Simulation summary

[DFT (PBEsol)] IrPd2Ge4 [P-1, No. 2], -2% uniaxial strain along [001] (remark: doubtful: it relaxed to a cell whose proportions differ from the given one's by over 8%): volume = 16.2 A^3/atom